DFT results

C substituting for Si at the coincidence interface between O-terminated α-quartz SiO2(0001) and B20 CoSi(001), substituting for Si 1.3 Å from the interface plane, one solute atom per 1.54 nm², matched at 8:7 surface cells, rotated by 0°, SiO2 strained by 2.9% and 1.8% by r2SCAN meta-GGA (remark: not checked against measurements; an idealized interface, with no sites tried inside the SiO2; the partner has distorted; the host has moments that may be an artifact; the interface was relaxed in a higher electronic state; the solute relaxes over 1 Å off that site) -> segregation energy from a substitutional site in bulk CoSi (negative if bound) -1.43 eV
Si substituting for Co at the coincidence interface of B20 CoSi(001) with Ti-terminated TiN(111), one antisite atom per 1.15 nm², matched at 6:15 surface cells, rotated by 0°, TiN strained by 1.5% and -2.4% by DFT (PBEsol) (remark: not checked against measurements; an idealized interface, with no sites tried inside the TiN; the interface was relaxed in a higher electronic state) -> segregation energy from a substitutional site in bulk CoSi (negative if bound) (most stable site) -2.09 eV